Calculations on Sn on Si's site next to interstitial F in alpha-quartz SiO2 [P3221] (charge 0, spin 1/2, about C1 symmetry, nucleus: O with 1 Si at 1.68 Å and 1 Sn at 2.07 Å, with the most spin) with r2SCAN on HSE06 geometries (remark: HSE06, which gave the structure, may spread the hole too far) yield a ¹⁷O nuclear quadrupole coupling e²Qq/h of -9.55 MHz and an atomic spin population (Voronoi partitioning) of 0.676 electrons.